formula & case & theory & remark & result \\
\hline
fluorine-functionalized amorphous HfO2 at a coverage of 6.7 F/nm² & reaction HfCl4 → HfCl3* + Cl* at a full inhibitor layer of aniline (bound by aniline → aniline*; 3.3 per nm²), less one molecule per cell,, surface cell area 1.19 nm², p = 10 Pa & transition-state theory on optB88-vdW//r2SCAN+rVV10 & not checked against measurements; a lower path may exist; from a constrained structure, not a true saddle; in the adsorbed product the ligand only bridges to the surface; one patch of a glass that a learned potential made; the product can fall back, so it assumes a further step that takes 1 s; the rate leaves out the wait in a deeper state, so may be far too fast; the slab has a lower form; the top may be a constrained point on the way into the layer; the top of the way in, as none of the reaction's own was located; with estimated vibrations & log10(net TOF / s⁻¹) at 150 °C, without competing reactions 4.1; log10(net TOF / s⁻¹) at 250 °C, without competing reactions 1.9; log10(net TOF / s⁻¹) at 350 °C, without competing reactions -0.6 \\
bare W(110) slab & reaction [C4H9S]* + HfI4 → I* + [C4H9S]HfI3 at a full inhibitor layer of butanethiol (bound by BuSH → C4H9S* + ½ H2; 6.1 per nm²), less one molecule per cell,, surface cell area 1.48 nm², p = 10 Pa & transition-state theory on r2SCAN+rVV10 & not checked against measurements; from a constrained structure, not a true saddle; the reference layer relaxed to a lower form; the top may be a constrained point on the way into the layer; with estimated vibrations & log10(ν / s⁻¹) of the reaction out of the adsorbed state at 250 °C 12.5; log10 of the forward rate constant from the adsorbed state (s⁻¹) at 250 °C -9.6 \\
ruthenium (0001) surface with an ordered (2×2) oxygen adlayer in hcp hollows at 1/4 monolayer coverage & reaction HfCl4 → HfCl3* + Cl* at a full inhibitor layer of aniline (bound by aniline → C6H6N* + ½ H2; 4.0 per nm²), surface cell area 1.76 nm², p = 10 Pa & transition-state theory on optB88-vdW//r2SCAN+rVV10 & not checked against measurements; an inhibitor lifts off the surface, over an unknown barrier; from a constrained structure, not a true saddle; includes a rearrangement of the surface; other bonds change too; the inhibitors move aside, over an unknown barrier; the product can fall back, so it assumes a further step that takes 1 s; the top may be a constrained point on the way into the layer; with estimated vibrations & log10(net TOF / s⁻¹) at 150 °C, without competing reactions -7.2; log10(net TOF / s⁻¹) at 250 °C, without competing reactions -6.3; log10(net TOF / s⁻¹) at 350 °C, without competing reactions -7.3 \\
bare Cu(110) slab & MoO2Cl2 adsorbed on a full inhibitor layer of aniline (bound by aniline → C6H6N* + ½ H2; 3.7 per nm²), less one molecule per cell,, surface cell area 1.08 nm², p = 10 Pa & transition-state theory on optB88-vdW//r2SCAN+rVV10 & not checked against measurements; with estimated vibrations & log10 of the equilibrium fractional coverage by the intact molecule at 400 °C, ignoring reactions 0.0 \\
methylated amorphous SiO2 (a model of SiOCH), with 2.8 Si-CH3 and 1.4 OH per nm² & (1,3-cyclohexadiene)(methylcyclopentadienyl)iridium adsorbed on a full inhibitor layer of (dimethylamino)trimethylsilane (bound by SiMe3(NMe2) + H* → SiC3H9* + C2H7N; 0.7 per nm²), 1.45 nm² cell & transition-state theory on r2SCAN+rVV10 & not checked against measurements; one patch of a glass that a learned potential made; the slab may have a lower form; with estimated vibrations & Arrhenius activation energy of molecular desorption at 250 °C 0.55 eV; log10(ν_des / s⁻¹) for desorption of the intact molecule at 250 °C 18.3; log10 of the rate coefficient for molecular desorption in s⁻¹ at 150 °C 11.7; log10 of the rate coefficient for molecular desorption in s⁻¹ at 250 °C 12.9 \\
bare TiN(100) slab & reaction Mo(CO)6 → Mo(CO)5* + CO* at a full inhibitor layer of hexanethiol (bound by HexSH → C6H13S* + ½ H2; 5.6 per nm²), surface cell area 1.78 nm², p = 10 Pa & transition-state theory on optB88-vdW//r2SCAN+rVV10 & not checked against measurements; from a constrained structure, not a true saddle; its electronic state is in doubt; the final products' energy is unknown; with estimated vibrations & log10(net TOF / s⁻¹) at 150 °C, without competing reactions -100.1; log10(net TOF / s⁻¹) at 250 °C, without competing reactions -81.3; log10(net TOF / s⁻¹) at 350 °C, without competing reactions -68.6 \\